Simulation summary

| Compound | Symmetry | System | Theory | Remark | Result | measured |
|---|---|---|---|---|---|---|
| indium gallium antimonide (In$_5$GaSb$_6$) | C222 | - | PET-MAD-S 1.6 (machine-learned potential) | without LO-TO splitting | top zone-centre optical mode 196 cm^-1 | - |
| Sr-Hf-Au-Ga compound SrHfAu$_2$Ga$_2$ | P$\bar{6}$m2 | - | PET-OMat-S (machine-learned potential) | - | arithmetic mean of the Voigt and Reuss shear moduli 38.08 GPa; E$_{VRH}$ 97.37 GPa; elastic stiffness constant C$_{11}$ 169.1 GPa; elastic stiffness constant C$_{12}$ 74.53 GPa; elastic stiffness constant C$_{13}$ 27.93 GPa; elastic stiffness constant C$_{33}$ 100.3 GPa | - |
| manganese diboride (MnB$_2$) | P6$_3$/mmc | - | r²SCAN | - | DOS within ~0.4 eV of E$_F$ 0.394 states/eV per atom; spin polarization near the Fermi level 26.31 %; maximum local spin moment 1.999 μB | MnB2 (P6/mmm): ordered moment = 2.6 μB (for Mn, 77 K) |
| lead hafnate (PbHfO$_3$) | P2$_1$/m | - | PBEsol | - | arithmetic mean of the Voigt and Reuss shear moduli 51.04 GPa; E$_{VRH}$ 128.2 GPa; Poisson's ratio from the Hill-averaged bulk and shear moduli 0.256; polycrystalline longitudinal sound velocity 3.981 km s⁻¹; transverse acoustic velocity v$_T$ in polycrystalline form 2.281 km s⁻¹ | - |
| SiSe2F5 | C2/m | +1.5% shear strain between [100] and [010] | HSE06+D3(BJ) | without LO-TO splitting | top zone-centre optical mode 836 cm^-1 | - |
| titanium tantalum silicide (TiTaSi$_2$) | P2/m | constrained to the TiTaAl$_2$ lattice | HSE06 | - | calculated band-gap energy 0.00 eV | - |
| dihafnium silicide (Hf$_2$Si) | I4/mcm | - | PBEsol | - | DOS within ~0.2 eV of E$_F$ 0.416 states/eV per atom | - |
| ordered Ba$_{0.25}$Ca$_{0.75}$S | P4/mmm | - | LDA | - | m$_h$* (harmonic average over directions) 0.586 m_0; arithmetic mean of the Voigt and Reuss shear moduli 36.53 GPa; E$_{VRH}$ 91.24 GPa; elastic stiffness constant C$_{11}$ 104.9 GPa; elastic stiffness constant C$_{12}$ 53.97 GPa | - |
| Ta-Nb-In compound Ta$_2$NbIn | P4/mmm | - | PBEsol | - | Poisson's ratio from the Hill-averaged bulk and shear moduli 0.301; polycrystalline longitudinal sound velocity 4.520 km s⁻¹; transverse acoustic velocity v$_T$ in polycrystalline form 2.409 km s⁻¹; Debye temperature (elastic) 303.6 K | - |
| zinc nitride (ZnN$_6$) | P2$_1$/c | biaxially strained by +0.5% in the (100) plane | HSE06+D3(BJ) | - | calculated minimum direct band gap 5.343 eV | - |
| ScYN2 | P4/nmm | - | LDA | - | arithmetic mean of the Voigt and Reuss shear moduli 146.9 GPa; E$_{VRH}$ 352.7 GPa; elastic stiffness constant C$_{11}$ 389.8 GPa; elastic stiffness constant C$_{12}$ 104.9 GPa; elastic stiffness constant C$_{13}$ 93.13 GPa; elastic stiffness constant C$_{33}$ 404.9 GPa | - |
| ordered In$_{0.6}$Ga$_{0.4}$N | Imm2 | - | PBEsol | - | atomic volume 13.7 Å³ per atom | - |
| ordered Sr$_{0.5}$Ca$_{0.5}$F$_2$ | P4/mmm | - | LDA | - | calculated band-gap energy 6.94 eV | - |
| lanthanum yttrium oxide (La$_3$YO$_6$) | P3m1 | - | PET-OMat-S (machine-learned potential) | - | atomic volume 15.9 Å³ per atom | - |
| Hg$_4$Zn$_2$S$_3$Se$_3$ | P3m1 | (0001)-plane biaxial strain: -2.25%, cell clamped out of plane | HSE06 | - | calculated band-gap energy 0.43 eV | - |
| Cs2Li2Cd2Te3Se | C2 | - | r2SCAN-L | - | ΔE$_f$ -1.07 eV per atom | - |